First-principles data

[HSE06] bixbyite In2O3 (Ia-3), Ti on In's site next to interstitial O, in its lowest form at each charge (remark: not checked against measurements): ΔEf (q = -1, EF = E_VBM) at a hydrostatic volume change ΔV/V0 = -1.5% = 52 meV, ΔEf (q = -1, EF = E_VBM) at a hydrostatic volume change ΔV/V0 = +1.5% = -59 meV, formation energy shift for q = -1 at EF = EV under -2% in-plane biaxial strain on (001), energetically preferred orientation = 17 meV, formation energy shift for q = -1 at EF = EV under +2% in-plane biaxial strain on (001), energetically preferred orientation = -158 meV, formation energy at -1% strain under [110] uniaxial stress relative to the unstrained crystal, charge state -1, energetically most favourable orientation, Fermi level at the valence band maximum = -54 meV, formation energy at +1% strain under [110] uniaxial stress relative to the unstrained crystal, charge state -1, energetically most favourable orientation, Fermi level at the valence band maximum = -70 meV
[PBEsol] rutile TiO2 with 2 Nd for Ti and 1 O vacancy in 12 formula units, lowest arrangement found, stress-free, space group P1, the ideal rutile cell's axes a ≤ b (remark: the same calculation in r2SCAN+rVV10 missed its lab check; the rutile cell is partly reconstructed; the rutile cell can't hold a distortion that may lower it; the cell is polar, so this may be a frozen ferroelectric's response; undoped rutile TiO2 comes out much too soft): frequency of the soft mode polarized along a = 179 cm^-1, wavenumber of the soft transverse optical phonon polarised along b = 134 cm^-1, c-axis soft-mode frequency = 46 cm^-1, Δε_soft/ε_ion along a = 0.22, soft-mode share of the b-axis lattice permittivity = 0.13, soft-mode share of the c-axis lattice permittivity = 0.11